Computed values

Formula	Space group	Theory	Remark	Mean atomic volume [Å³/atom]
RuC (ruthenium carbide)	P-6m2, #187	MACE-MPA-0 (machine-learned potential)	doubtful: it relaxed to a cell whose proportions differ from the given one's by over 8%	10